[r2SCAN+rVV10] Ge(111):H, neutral Te atom on Ge's site, surface supercell of 1.25 nm² (remark: this method missed its lab check; includes a rearrangement of the surface): segregation energy from the eighth atomic layer to the second atomic layer (negative if favourable) = -0.96 eV, E_seg(8→3) (negative = favourable) = -0.86 eV
[RPBE//r2SCAN+rVV10] H-saturated 3C-SiC(001) (2×1) surface, neutral S atom on C's site, surface supercell of 1.52 nm² (remark: r2SCAN+rVV10 missed its lab check): segregation energy from the eighth atomic layer to the second atomic layer (negative if favourable) = 0.02 eV, segregation energy from the eighth atomic layer to the fourth atomic layer (between the dimer rows) (negative if favourable) = 0.17 eV, segregation energy from the eighth atomic layer to the fourth atomic layer (under a dimer row) (negative if favourable) = 0.65 eV, segregation energy from the eighth atomic layer to the sixth atomic layer (negative if favourable) = 0.21 eV
[RPBE//r2SCAN+rVV10] H-covered diamond(111), neutral As atom on C's site, 0.88 nm² cell (remark: r2SCAN+rVV10 missed its lab check; a carrier lies partly on the slab's underside; its electronic state is in doubt): segregation energy from the eighth atomic layer to the second atomic layer (negative if favourable) = -1.62 eV, E_seg(8→3) (negative = favourable) = -0.62 eV, E_seg(8→4) (negative = favourable) = -0.18 eV, E_seg(8→1) with the site's H desorbed as ½ H₂ (negative = favourable) = -6.05 eV